{"compound": "Ba3Zn4Ge2", "space_group": "C2/m", "system": "(110) surface, 4.1 Å film", "method": "r²SCAN", "work function [eV]": 1.6}
{"compound": "(0001) rhombohedral Ti₂Pt₃Zn₂ surface", "space_group": "No. 166", "system": "6.6-Å-thick slab", "method": "LDA", "work function [eV]": 4.8}
{"compound": "(010) monoclinic RbKN₄ surface", "space_group": "No. 12", "system": "6.7-Å-thick slab", "method": "r2SCAN+SOC", "work function [eV]": 1.2}
{"compound": "(110) cubic MgPtNiAl surface", "space_group": "No. 216", "system": "12.8-Å-thick slab", "method": "r2SCAN-L", "work function [eV]": 4.4}
{"compound": "(100) tetragonal YCoRuGe₂ surface", "space_group": "No. 119", "system": "10.1-Å-thick slab", "method": "GGA-PBEsol", "work function [eV]": 4.4}
{"compound": "(101̄0) hexagonal ScAuSn surface", "space_group": "No. 186", "system": "3.9-Å-thick slab", "method": "r²SCAN", "work function [eV]": 4.5}
{"compound": "(001) monoclinic PtPd₃Ag₂ surface", "space_group": "No. 11", "system": "8.4-Å-thick slab", "method": "vdW-DF-C09", "work function [eV]": 4.9}
{"compound": "(010) orthorhombic Nb₃B₄ surface", "space_group": "No. 71", "system": "4.9-Å-thick slab", "method": "GGA-PBEsol", "work function [eV]": 4.4, "experiment": "Nb3B4 (Immm): work function = 3.88 eV (extrapolated to 0 K from linear high-temperature dependence)"}
{"compound": "(100) orthorhombic HfZrZn₄ surface", "space_group": "No. 71", "system": "4.3-Å-thick slab", "method": "r²SCAN", "work function [eV]": 4.3}
{"compound": "InTeS", "space_group": "Cmcm", "system": "(110) surface, 11.3 Å film", "method": "r²SCAN", "work function [eV]": 5.0}
{"compound": "(110) tetragonal Sc₃CoIn₂ surface", "space_group": "No. 123", "system": "6.7-Å-thick slab", "method": "GGA-PBEsol", "work function [eV]": 3.9}
{"compound": "(001) cubic NbGe surface", "space_group": "No. 198", "system": "15.3-Å-thick slab", "method": "r2SCAN+SOC", "work function [eV]": 4.1}
{"compound": "(100) tetragonal Ni₃GeSe₄ surface", "space_group": "No. 121", "system": "8.1-Å-thick slab", "method": "GGA-PBEsol", "work function [eV]": 4.7}
{"compound": "(100) tetragonal YFe₂Ge₂ surface", "space_group": "No. 139", "system": "7.9-Å-thick slab", "method": "HISS", "remark": "doubtful", "work function [eV]": 4.3}
{"compound": "(110) tetragonal Y₂ZnAl surface", "space_group": "No. 123", "system": "10.0-Å-thick slab", "method": "HSE12+SOC", "work function [eV]": 3.7}
{"compound": "Pt3GeBi5", "system": "(10-10) film, about 11 Å thick (on the ordered crystal's own axes)", "method": "LDA", "work function [eV]": 4.5}